* CsKO(110) (space group F-43m), 7.0 Å thin film: HSE06@PBE ionization potential 3.40 eV